Simulation summary

crystal & case & theory & remark & result \\
\hline
the reaction Rh(acac)(CO)2* → Rh(acac)(CO)* + CO* on Rh(111) precovered with 11.4 Al per nm² & 1.57 nm² cell, acac: acetylacetonate & harmonic transition-state theory on RPBE//rev-vdW-DF2 & the layer has a lower arrangement that the search missed; the surface itself rearranges; the search may have missed a lower arrangement of the layer; may be too fast, as any rise to the separated fragments isn't counted & log10 of the reaction probability per incident gas molecule at 300 °C 0.0 \\
step Ru(acac)2(CO)$_2$* → Ru(acac)(CO)$_2$* + acac* on an Ru(10$\bar{1}$5) slab carrying 4.1 preadsorbed CH$_3$ per nm² & 1.69 nm² cell, acac: acetylacetonate & harmonic transition-state theory on RPBE//rev-vdW-DF2 & any barrier to entering the layer is left out; DFT didn't follow the whole path; may be too fast, as any rise to the separated fragments isn't counted & log₁₀ of the reaction probability per gas-surface collision at 300 °C, without blocking by the layer -33.9 \\
dissociation of adsorbed MoO$_2$I$_2$ into adsorbed MoOI$_2$ and O on I-precovered Mo(110) (5.3 I atoms per nm²) & cell cross-section 1.12 nm^2 & harmonic transition-state theory on r2SCAN+rVV10//rev-vdW-DF2 & the same calculation in rev-vdW-DF2 missed its lab check on clean surfaces' barriers; the barrier may be too high, as the path starts above the reactants' lowest state; the layer rearranges into a higher form than its reference, and a lower one may exist; may be too fast, as any rise to the separated fragments isn't counted & log₁₀ of the reaction probability per gas-surface collision at 300 °C, without blocking by the layer 0.0 \\
surface reaction Ir(hfac)(CO)$_2$* -> Ir(CF$_3$C(O)CC(CF$_3$)O)(CO)$_2$* + H* over the (211) facet of Ir precovered with 4.4 Al per nm² & 1.82 nm² cell, hfac: hexafluoroacetylacetonate & harmonic transition-state theory on optB88-vdW//rev-vdW-DF2 & the same calculation in rev-vdW-DF2 missed its lab check on clean surfaces' barriers; the barrier may be too high, as the path starts above the reactants' lowest state; may be too fast, as any rise to the separated fragments isn't counted & log10 of the reaction probability per incident gas molecule at 300 °C 0.0 \\